| compound | space group | system | method | remark | result |
|---|---|---|---|---|---|
| Cd5SeTe4 | R3m | -3% biaxial strain in the (0001) plane, other dimensions held | r2SCAN | - | total energy per atom referenced to zero strain 19.64 meV/atom; average in-plane stress (σ_xx + σ_yy)/2 (tensile > 0) -3.298 GPa |
| NbIrZn | P-62m | - | PET-OMat-S (machine-learned potential) | - | mean atomic volume 15.6 Å^3/atom |
| AgS2 | Cc | - | PBEsol | - | cell parameter a 6.331 Å; cell length b 11.00 Å; length of lattice vector c 7.650 Å; ρ 4.624 g/cm^3; average nearest-neighbor distance 2.198 Å; conventional unit cell angle β 112.0 degrees |
| Ag8Ga | I4/mmm | - | r2SCAN | - | ΔH_f 0.00 eV atom⁻¹ |
| Au3Ga | Pm-3m | - | PET-OMAD-S (machine-learned potential) | - | max. Γ phonon freq. (computed cell) 159.8 cm^-1 |
| BaAg2Al | R-3m | - | HSE06 | - | C13 17.23 GPa; C33 63.12 GPa; C44 9.96 GPa; ν_VRH 0.304; longitudinal acoustic velocity (polycrystalline average) 3.364 km s⁻¹; transverse wave speed c_T in a polycrystalline solid 1.786 km s⁻¹ |
| NbIrSn | F-43m | - | TASK | - | calculated lowest direct bandgap 1.566 eV |
| CsKSb2SSe3 | P1 | -0.75% biaxial strain in the (001) plane | SevenNet-0 (machine-learned potential) | - | mean atomic volume 38.8 Å^3/atom |
| Ti2PtAl5 | Cmmm | - | HSE06 | - | average DOS within approximately ±0.2 eV of the Fermi level 0.305 states/eV per atom |
| Hf3MoSi2 | P2/m | - | HSE06 | - | calculated bandgap 0.00 eV |
| MgZrTiO5 | Cmc2_1 | at 2 GPa | PBEsol | without LO-TO splitting | maximum zone-center phonon frequency (no LO-TO splitting) 752 cm^-1 |
| SnHgS2 | R-3m | - | HSE06 | doubtful: it relaxed to a cell whose proportions differ from the given one's by over 8% | calculated lowest direct bandgap 0.999 eV; m_h* (harmonic average over directions) 0.633 m_0 |
| BiN2F5 | Immm | - | PBEsol+D3 | doubtful: it relaxed to a cell whose proportions differ from the given one's by over 8% | m_h* (harmonic average over directions) 4.629 m_0 |
| La2AuAl7 | P-4m2 | - | MACE-MPA-0 (machine-learned potential) | without LO-TO splitting | maximum zone-center phonon frequency (no LO-TO splitting) 371 cm^-1 |
| B4P3N | Imm2 | +2% biaxial strain in the (010) plane | GFN1-xTB (tight binding) | - | lowest ω_opt(Γ) (< 0 if imaginary) -167.7 cm^-1 |
| YAlTe3 | P21/m | - | r2SCAN | - | effective mass of electrons 0.41 m_0 |